Crystal  Space group  Case  Theory  Remark  Surface energy [J/m²]  measured
WTiO4  Imm2  (100) surface, 6.0 Å film  r2SCAN  doubtful: it includes the strain energy of another functional's geometry  0.5  -
trigonal TaNbC  #156  (11-20) face, 4.7 Å thick  PBEsol  -  3.5  -
güggenite (MgCu2O3)  -  (100) face, 8.0 Å thick  MACE-MPA-0 (machine-learned potential)  -  0.8  -
trigonal ordered In0.5Ga0.25Al0.25N  #156  (11-20) face, 6.7 Å thick  SevenNet-0 (machine-learned potential)  -  1.2  -
PbSiGe2  P3m1  (11-20) surface, 4.2 Å film  PBE  -  0.6  -
tetragonal YInN2  #123  (110) face, 4.8 Å thick  PW91  doubtful: it includes the strain energy of another functional's geometry  0.7  -
orthorhombic SrAg2Hg  #63  (001) face, 15.1 Å thick  r2SCAN  doubtful: it includes the strain energy of another functional's geometry  0.7  -
tetragonal FeNi2  #139  (001) face, 10.6 Å thick  PBE  -  2.1  -
W  -  (110) face, 11.2 Å thick  LDA  doubtful: it includes the strain energy of another functional's geometry  3.7  W (Im-3m): mean surface energy 2.9 J/m² (crystal-vapour)
orthorhombic ordered W0.5Mo0.5N  #44  (100) face, 7.2 Å thick  r2SCAN+rVV10  doubtful: it includes the strain energy of another functional's geometry  2.4  -
trigonal BeZnO2  #156  (11-20) face, 8.9 Å thick  LDA  -  1.2  -
thorite (ThSiO4)  -  (110) face, 12.6 Å thick  MACE-MPA-0 (machine-learned potential)  -  1.1  -
hexagonal Ge3C  #186  (10-10) face, 9.3 Å thick  PBEsol  doubtful: the reference from which the result counts may be unsound  0.6  -
tetragonal TiMoC  #119  (100) face, 4.2 Å thick  LDA  doubtful: it includes the strain energy of another functional's geometry  2.5  -
orthorhombic CoB  #62  (100) face, 10.2 Å thick  PBEsol  -  3.5  -
RuS2  Pnnm  (100) surface, 4.5 Å film  PET-OMat-S+D3(BJ) (machine-learned potential)  -  2.0  -
rock-salt NbC  #225  (001) face, 8.9 Å thick  optB88-vdW  doubtful: it includes the strain energy of another functional's geometry  1.7  NbC (Fm-3m): mean surface energy 2.35 J/m²
cubic LiRuGa2  #225  (110) face, 6.4 Å thick  optB88-vdW  doubtful: it includes the strain energy of another functional's geometry  1.1  -
β-LiPb  #221  (110) face, 12.4 Å thick  PET-OMat-S (machine-learned potential)  -  0.4  -
ramsdellite MnO2  Pnma  (001) surface, 9.3 Å film  PET-OMat-S (machine-learned potential)  not the ground state  0.7  -
monoclinic ordered LiGa0.5Al0.5O2  #12  (010) face, 5.8 Å thick  MACE-MPA-0 (machine-learned potential)  -  1.5  -
orthorhombic ordered Sn0.5Si0.5O2  #20  (110) face, 10.5 Å thick  SevenNet-0 (machine-learned potential)  -  0.5  -
hcp Ni  P63/mmc  (0001) surface, 14.1 Å film  r2SCAN  doubtful: it includes the strain energy of another functional's geometry  2.0  Ni (Fm-3m): mean surface energy 2.385 J/m² (high temperature, printed temperature unit doubtful)
C40 TaSi2  #181  (0001) face, 6.6 Å thick  PBEsol  -  2.6  -